DFT results

At the DFT-PBEsol level, Ni6Ge2Si in P-62m shows a volume of 11 Å³ per atom.

According to DFT (r2SCAN), L12 Ni3Pd (remark: doubtful) has a mean Fermi velocity of 2.696 10⁵ m/s.

According to WC, Mg3BN3 in P4/mmm (remark: doubtful: the gap is so narrow that the bands may be inverted) has a hole mass (harmonic mean over directions) of 0.999 m_e.

At the HSEsol level, TiCrSi3C5 in P3m1 shows a shear modulus (Hill average) of 100.6 GPa, a Young's modulus (Hill average) of 260.6 GPa, an elastic constant C11 of 410.7 GPa, an elastic constant C12 of 127.4 GPa, an elastic constant C13 of 107.2 GPa and an elastic constant C33 of 406.2 GPa.

According to N12, CsRbKAt3 in C2/m has an energy of mixing from CsK2At3 and CsRb2At3 in the P-3m1 structure of 1.791 meV/atom.

At the r2SCAN+SOC level, Ta2MoSi in Ama2 (remark: doubtful: the average over energy may be far from the value at the Fermi level itself, and can even change the other way) shows a density of states within about 0.2 eV of the Fermi level of 0.470 states/eV per atom.

According to sX-LDA, GaAlNP in R3m (pressurized to 4 GPa) has a calculated band gap of 0.0 eV.

According to DFT-PBEsol, Hf2Sn in I4/mmm has a density of states within about 0.2 eV of the Fermi level of 0.509 states/eV per atom, a mean Fermi velocity of 3.314 10⁵ m/s, a shear modulus (Hill average) of 50.96 GPa, a Young's modulus (Hill average) of 134.3 GPa, an elastic constant C11 of 155.9 GPa and an elastic constant C12 of 131.6 GPa.

According to DFT-PBEsol, K3HfZr2Te6 in Cm (remark: doubtful: it relaxed to a cell whose proportions differ from the given one's by over 8%) has a bulk modulus of 38 GPa.

According to hybrid DFT (HSE06), VAu3 in Pm-3m has a bulk modulus of 129 GPa.

At the r2SCAN+rVV10 level, CaMgK2I6 in Pm shows a mean electron mass of 0.41 electron masses.

At the r2SCAN+rVV10 level, CaCu2SiSe4 in I-42m shows a volume of 23 Å³ per atom.